HSE06 hybrid DFT gives Br2Cs3I (P-3m1, #164) (lattice fixed to that of Cs3Cl2I) a mean nearest-neighbour distance of 3.618 Å and a mean Br-site bond distance (CN = 6) of 3.589 Å.
HSE06+D3 gives 4H-S2Sn (shear strain of +2.25% between the [1-100] and [11-20] directions) a mean nearest-neighbour distance of 2.541 Å, a shortest S–neighbor distance in the first coordination shell of 2.541 Å and a distance from sulfur to the furthest atom in its first coordination sphere of 2.574 Å.
r2SCAN meta-GGA gives AuGeSc (F-43m, #216) (+1.6% uniaxial deformation along [111], cell otherwise fixed) a mean nearest-neighbour distance of 2.709 Å, a shortest Sc–neighbor distance in the first coordination shell of 2.713 Å and a distance from scandium to the furthest atom in its first coordination sphere of 2.724 Å.
r2SCAN meta-GGA gives CCuS2W2 (P3m1, #156) (lattice fixed to that of Nb2CuCS2) a mean nearest-neighbour distance of 2.231 Å and an average distance from the W site to its first coordination shell of 2.290 Å.
r²SCAN+D3(BJ) predicts that trigonal Se (P3121) (+4.5% biaxial strain in the (0001) plane, other dimensions held) has a mean nearest-neighbour distance of 2.377 Å, a shortest Se–neighbor distance in the first coordination shell of 2.377 Å and a distance from selenium to the furthest atom in its first coordination sphere of 2.377 Å.
r2SCAN meta-GGA gives Au2CaGeSe2Te2 (C2, #5) a mean nearest-neighbour distance of 2.531 Å and a mean Ge-site bond distance (CN = 4) of 2.513 Å.
r2SCAN meta-GGA predicts that CaMgSe2 (P4/mmm) (-1.5% biaxial strain in the (100) plane, other dimensions held) has a mean nearest-neighbour distance of 2.825 Å, a shortest Ca–neighbor distance in the first coordination shell of 2.825 Å and a distance from calcium to the furthest atom in its first coordination sphere of 2.845 Å.
HSE06 hybrid DFT gives delafossite CuInO2 (shear strain of +3.6% between the [0001] and [1-100] directions) a mean nearest-neighbour distance of 1.924 Å, a shortest Cu–neighbor distance in the first coordination shell of 1.839 Å and a distance from copper to the furthest atom in its first coordination sphere of 1.839 Å.
r2SCAN meta-GGA gives AgCl4K3 (Cmmm, #65) (lattice fixed to that of K3NaCl4) a mean nearest-neighbour distance of 2.988 Å and a mean Ag-site bond distance (CN = 6) of 2.918 Å.
r2SCAN meta-GGA gives BaO6Ta2 (P-31m, #162) (ε_biax = +3% in the (11-20) plane, all other strains zero) a mean nearest-neighbour distance of 2.085 Å, a shortest Ta–neighbor distance in the first coordination shell of 1.993 Å and a distance from tantalum to the furthest atom in its first coordination sphere of 2.009 Å.
r2SCAN meta-GGA predicts that BCo (Pnma, #62) (ε_biax = +1.6% in the (001) plane, all other strains zero) has a mean nearest-neighbour distance of 1.965 Å, a shortest B–neighbor distance in the first coordination shell of 1.853 Å and a distance from boron to the furthest atom in its first coordination sphere of 2.160 Å.
r2SCAN meta-GGA predicts that Mg2O4Si (P-3m1, #164) (ε_biax = +1.5% in the (0001) plane, all other strains zero) has a mean nearest-neighbour distance of 1.777 Å, a shortest Si–neighbor distance in the first coordination shell of 1.620 Å and a distance from silicon to the furthest atom in its first coordination sphere of 1.660 Å.
r2SCAN meta-GGA gives ordered Mg0.5Cd0.5GeP2 (I-4, #82) (lattice fixed to that of MgCdSi2P4) a mean nearest-neighbour distance of 2.347 Å and a mean Ge-site bond distance (CN = 4) of 2.295 Å.
HSE06 hybrid DFT gives Cu2Ga2Se3Te (C2) (+2.4% shear strain between [100] and [010]) a mean nearest-neighbour distance of 2.453 Å, a shortest Ga–neighbor distance in the first coordination shell of 2.428 Å and a distance from gallium to the furthest atom in its first coordination sphere of 2.606 Å.
HSE06 hybrid DFT gives AsCsRb2 (Fm-3m, #225) (lattice fixed to that of CsK2As) a mean nearest-neighbour distance of 3.607 Å and a mean Rb-site bond distance (CN = 8) of 3.607 Å.
r2SCAN meta-GGA gives CsHS (P2_1/m, #11) (lattice fixed to that of RbHS) a mean nearest-neighbour distance of 1.936 Å and a mean Cs-site bond distance (CN = 10) of 3.377 Å.